Computed values

initially unpassivated ZrN(100) with hydrogen adsorbed to an areal density of 14.3 atoms/nm², 0.84 nm² cell by r2SCAN+rVV10 (remark: a rebuilt layer, which a real surface needn't reach) => pre-modification mean Bader charge of surface Zr that becomes bonded to 2 added H 1.99 e, avg. Bader partial charge, surface Zr carrying 2 added H, after modification 2.11 e, mean interatomic distance, prior to modification, along the Zr–N back bonds that stay intact, for surface Zr binding 2 added H 2.263 Å, average backbond length to N after the modification for surface Zr bound to 2 of the added H (intact backbonds only) 2.278 Å
initially bare α-MoO3(010), after replacing 0.8 O per nm² by S, 1.29 nm² cell by r2SCAN+rVV10 (remark: the slab may be too thin) => pre-modification mean Bader charge of surface Mo that becomes bonded to 1 added S 2.80 e, avg. Bader partial charge, surface Mo carrying 1 added S, after modification 2.46 e, mean interatomic distance, prior to modification, along the Mo–O back bonds that stay intact, for surface Mo binding 1 added S 1.952 Å, average backbond length to O after the modification for surface Mo bound to 1 of the added S (intact backbonds only) 1.952 Å
slab of AlN(0001) passivated with OH on ¾ of its uppermost Al atoms and H<sub>2</sub>O on the remaining ¼, at an added HF coverage of 4.0 per nm², 1.00 nm² cell by r2SCAN+rVV10 (remark: a rebuilt layer, which a real surface needn't reach; the polar slab has an unscreened field; the starting surface has a lower form) => pre-modification mean Bader charge of surface N that becomes bonded to 1 added H -2.49 e, avg. Bader partial charge, surface N carrying 1 added H, after modification -2.08 e, mean interatomic distance, prior to modification, along the N–Al back bonds that stay intact, for surface N binding 1 added H 1.885 Å, average backbond length to Al after the modification for surface N bound to 1 of the added H (intact backbonds only) 1.884 Å
surface-hydroxylated (111)-oriented MgO with 13.1 OH/nm² in bridging positions, modified by adsorption of 6.6 HCl/nm², 0.92 nm² cell by r2SCAN+rVV10 (remark: a rebuilt layer, which a real surface needn't reach) => mean net Bader charge before modification, lifted surface O atoms bonded to 1 added H atoms -1.43 e, mean Bader charge after the modification, lifted surface O bonded to 1 H of the added atoms -1.30 e, mean intact O–Mg back-bond length prior to modification for a raised surface O atom that binds 1 added H 2.015 Å, average post-modification O–Mg bond distance over the unbroken backbonds of lifted surface O coordinated to 1 added H 2.001 Å
(0001) face of beta-Si<sub>3</sub>N<sub>4</sub> bearing, per square nanometer, 6.0 F and 6.0 NH, then modified by adsorption of 5.3 HF per square nanometer, 1.50 nm² cell by r2SCAN+rVV10 (remark: a rebuilt layer, which a real surface needn't reach) => mean net Bader charge before modification, lifted surface Si atoms bonded to 2 added F atoms 3.27 e, mean Bader charge after the modification, lifted surface Si bonded to 2 F of the added atoms 3.34 e, mean intact Si–N back-bond length prior to modification for a raised surface Si atom that binds 2 added F 1.714 Å, average post-modification Si–N bond distance over the unbroken backbonds of lifted surface Si coordinated to 2 added F 1.688 Å
initially clean Si(111)-(2×2) adatom–rest-atom surface after adsorption of 7.8 Cl atoms per nm², 1.53 nm² cell by r2SCAN+rVV10 (remark: a rebuilt layer, which a real surface needn't reach) => pre-modification mean Bader charge of surface Si that becomes bonded to 1 added Cl 0.01 e, avg. Bader partial charge, surface Si carrying 1 added Cl, after modification 0.70 e, initial mean bond distance to back-bonded Si neighbours, intact bonds, for surface Si that takes up 1 added Cl 2.394 Å, final mean length of surviving Si–Si back bonds at surface Si coordinated by 1 added Cl 2.347 Å
F adsorbed on clean Cu(100), coverage 1.0 nm⁻², 1.01 nm² cell by r2SCAN+rVV10 => pre-modification mean Bader charge of surface Cu that becomes bonded to 1 added F -0.02 e, avg. Bader partial charge, surface Cu carrying 1 added F, after modification 0.25 e, initial mean bond distance to back-bonded Cu neighbours, intact bonds, for surface Cu that takes up 1 added F 2.499 Å, final mean length of surviving Cu–Cu back bonds at surface Cu coordinated by 1 added F 2.546 Å
I adsorbed on clean Al(100), coverage 0.8 nm⁻², 1.27 nm² cell by r2SCAN+rVV10 => pre-modification mean Bader charge of surface Al that becomes bonded to 1 added I 0.00 e, avg. Bader partial charge, surface Al carrying 1 added I, after modification 0.29 e, initial mean bond distance to back-bonded Al neighbours, intact bonds, for surface Al that takes up 1 added I 2.839 Å, final mean length of surviving Al–Al back bonds at surface Al coordinated by 1 added I 2.869 Å
initially unpassivated InP(110) with iodine adsorbed to an areal density of 10.9 atoms/nm², 1.47 nm² cell by r2SCAN+rVV10 (remark: a rebuilt layer, which a real surface needn't reach) => pre-modification mean Bader charge of surface In that becomes bonded to 1 added I 0.93 e, avg. Bader partial charge, surface In carrying 1 added I, after modification 1.01 e, mean interatomic distance, prior to modification, along the In–P back bonds that stay intact, for surface In binding 1 added I 2.563 Å, average backbond length to P after the modification for surface In bound to 1 of the added I (intact backbonds only) 2.588 Å
S adsorbed on clean Au(100), coverage 8.9 nm⁻², 1.34 nm² cell by r2SCAN+rVV10 (remark: a rebuilt layer, which a real surface needn't reach) => mean net Bader charge before modification, lifted surface Au atoms bonded to 2 added S atoms -0.05 e, mean Bader charge after the modification, lifted surface Au bonded to 2 S of the added atoms 0.19 e, mean length before the modification step of the back bonds to gold that remain intact, at a lifted surface gold atom bonded to 2 of the added sulfur atoms 2.899 Å, ⟨d_Au–Au⟩ of intact back bonds on the modified surface (lifted surface Au bearing 2 added S) 2.900 Å
pristine p(2×2)-reconstructed Si<sub>0.5</sub>Ge<sub>0.5</sub>(100) slab with tilted dimers after Cl adsorption at 9.8 per nm², 1.23 nm² cell by r2SCAN+rVV10 (remark: a rebuilt layer, which a real surface needn't reach; one random arrangement of the alloy) => mean net Bader charge before modification, lifted surface Si atoms bonded to 3 added Cl atoms 0.12 e, mean Bader charge after the modification, lifted surface Si bonded to 3 Cl of the added atoms 2.26 e
GaN(0001) having three Ga–NH<sub>2</sub> and one Ga–NH<sub>3</sub> per four top-layer Ga atoms, with 5.7 Ga–NH<sub>2</sub> per nm² then converted to Ga–Cl, 1.05 nm² cell by r2SCAN+rVV10 (remark: the polar slab has an unscreened field) => pre-modification mean Bader charge of surface Ga that becomes bonded to 1 added Cl 1.68 e, avg. Bader partial charge, surface Ga carrying 1 added Cl, after modification 1.66 e, mean interatomic distance, prior to modification, along the Ga–N back bonds that stay intact, for surface Ga binding 1 added Cl 1.937 Å, average backbond length to N after the modification for surface Ga bound to 1 of the added Cl (intact backbonds only) 1.936 Å